First-principles data

[PBEsol] Ti3RhMnCo (space group I4/mmm): energy of mixing from Ti3RhCo2 and Ti3RhMn2 in the P4/mmm structure = -20.49 meV/atom, Poisson's ratio (Hill average) = 0.331, longitudinal speed of sound in a polycrystal = 6.340 km/s, transverse speed of sound in a polycrystal = 3.186 km/s, elastic Debye temperature = 450.0 K